First-principles data

When a (0001)-oriented surface of AmCl<sub>3</sub> (americium trichloride) (P6<sub>3</sub>/m, No. 176) (film 8.2 angstroms in thickness) is calculated with MVS, the electron affinity is 5.2 eV.
When Se substituting for F (site 1 of 3) in Na3ScF6 (P21/c) (1 in 24) is calculated with r²SCAN, the substitution energy is 6.4 eV.
When Ce substituting for Mo in Mo (Im-3m) (1 in 32) is calculated with r²SCAN, the lattice constant a is 3.163 Å, the mean distance from the doped site to its 8 nearest neighbours is 2.756 Å and the change in volume per atom is 1.173 %.
We ran HSE on a neutral Li interstitial in Mg4HfSnO8 (F-43m) (28-atom cell) and found that its calculated widest gap near the Fermi level is 3.488 eV and its calculated gap between filled and empty levels is 0.000 eV.
We ran r²SCAN on HfMnInS<sub>3</sub> (Cmcm, No. 63) (remark: not the ground state) and found that its density of states within about 0.4 eV of the Fermi level is 0.288 states/eV per atom, its spin polarisation near the Fermi level is -86.98 % and its largest spin moment on one atom is 3.937 μB.
We ran optB88-vdW on a Nb substitutional on Pb in B1 lead sulphide (site fraction 1/16) (remark: doubtful: it includes the strain energy of another functional's geometry) and found that its substitution energy is 1.6 eV.
When a Fe substitutional on Ta (3-fold site) in Ta<sub>4</sub>AlC<sub>3</sub> MAX phase (4.17% Fe substitution) is calculated with MVS, the density of states within about 0.4 eV of the Fermi level is 0.294 states/eV per atom.
When MoCoNiSi<sub>3</sub> (Pm, No. 6) is calculated with r²SCAN, the volume is 13 Å³ per atom.